Calculations on the (001) surface of Hf3CN2 (Immm) (14.5 Å film) with DFT-r2SCAN yield a surface energy of 2.70 J m-2. With DFT-PBE, we obtain for the (001) surface of rock-salt ScSb (Fm-3m) (17.6 Å film) a surface energy of 0.53 J m-2. With PET-MAD-S 1.6 (machine-learned potential), we obtain for Ta2NbGe6 (001) (C222) (slab thickness = 20.2 Å) a surface energy of 1.71 J m-2. Calculations on PdNiIn3 (11-20) (P3m1) (slab thickness = 6.7 Å) with DFT-r2SCAN (remark: doubtful: it includes the strain energy of another functional's geometry) yield a surface energy of 0.97 J m-2. With RPBE+D3, we obtain for Li4Mg2AuGa (11-20) (R3m) (slab thickness = 4.6 Å) (remark: doubtful: it includes the strain energy of another functional's geometry) a surface energy of 1.05 J m-2. With DFT-PBEsol, we obtain for NiCu4 (10-11) (R-3m) (slab thickness = 8.6 Å) a surface energy of 2.04 J m-2. With MACE-MPA-0 (machine-learned potential), we obtain for IrPtSi2 (001) (P21/m) (slab thickness = 6.1 Å) a surface energy of 1.62 J m-2. With DFT-PBE, we obtain for the (11-20) surface of TiMoCS (P-6m2) (4.8 Å film) a surface energy of 1.66 J m-2. With PET-MAD-S 1.6 (machine-learned potential), we obtain for KHg2 (110) (Imma) (slab thickness = 8.6 Å) a surface energy of 0.32 J m-2. With DFT-r2SCAN, we obtain for B27 TiSi (010) (slab thickness = 5.5 Å) a surface energy of 1.99 J m-2. Calculations on GaInO3 (10-11) (R-3) (slab thickness = 8.6 Å) with r2SCAN+D3(BJ) yield a surface energy of 2.02 J m-2. Calculations on MgCd4STe4 (010) (Cm) (slab thickness = 9.1 Å) with MACE-MPA-0 (machine-learned potential) yield a surface energy of 0.19 J m-2. With DFT-PBEsol, we obtain for WNbSi4 (001) (I41/amd) (slab thickness = 8.0 Å) a surface energy of 2.38 J m-2. With r2SCAN+D3(BJ), we obtain for the (110) face of nantokite (CuCl) (slab thickness = 11.2 Å) (remark: doubtful: it includes the strain energy of another functional's geometry) a surface energy of 0.08 J m-2. With DFT (LDA), we obtain for the (11-20) surface of CdMgSSe (R3m) (8.3 Å film) (remark: doubtful: it includes the strain energy of another functional's geometry) a surface energy of 0.54 J m-2. With DFT-r2SCAN, we obtain for Al2CO (11-20) (P-6m2) (slab thickness = 8.7 Å) (remark: doubtful: it includes the strain energy of another functional's geometry) a surface energy of 1.39 J m-2. With WC, we obtain for bcc Nb (110) (slab thickness = 11.7 Å) (remark: doubtful: it includes the strain energy of another functional's geometry) a surface energy of 2.31 J m-2. As measured, Nb (Im-3m) has a mean surface energy of 2.1 J/m² (high temperature, printed temperature unit doubtful). With DFT-PBE, we obtain for Ti2AuCu (110) (P4mm) (slab thickness = 6.8 Å) (remark: doubtful: it includes the strain energy of another functional's geometry) a surface energy of 1.64 J m-2. Calculations on Au3Cu (110) (P4/mmm) (slab thickness = 4.1 Å) with PET-OMAD-S (machine-learned potential) yield a surface energy of 1.33 J m-2. With revPBE, we obtain for the (0001) surface of hcp Zn (P63/mmc) (7.0 Å film) (remark: doubtful: it includes the strain energy of another functional's geometry) a surface energy of 0.09 J m-2. Measurements on it find a surface energy of 0.575 J/m² (hcp, single crystal, (0001) face, cleavage). With PET-OMat-S (machine-learned potential), we obtain for Ni4As3Bi (100) (Imm2) (slab thickness = 7.3 Å) a surface energy of 0.70 J m-2. With DFT-PBEsol, we obtain for ZrTi4N5 (001) (Immm) (slab thickness = 7.6 Å) a surface energy of 2.97 J m-2. With DFT (LDA), we obtain for the (10-10) surface of wurtzite AlAs (P63mc) (13.9 Å film) (remark: doubtful: it includes the strain energy of another functional's geometry) a surface energy of 0.81 J m-2. With EAM (force field), we obtain for the (001) surface of Cu (Fm-3m) (19.6 Å film) a surface energy of 1.29 J m-2. As measured, Cu (Fm-3m) has a mean surface energy of 1.65 J/m² (solid-vapour).